1. H_i defect in amorphous In-Sn oxide, cation ratio In:Sn = 9:1, 18 sampled sites that can trap electrons, Fermi level at the conduction band minimum: HSE (remark: a learned potential made the glass; not checked against measurements) fraction of sites for which q = +1 is the stable charge state 100 %